Calculated properties

Bi1 Mg3 Sb1 (C2/m) by DFT (PBE) => energy of mixing from Mg3Sb2 and Mg3Bi2 in the P-3m1 structure 3.516 meV/atom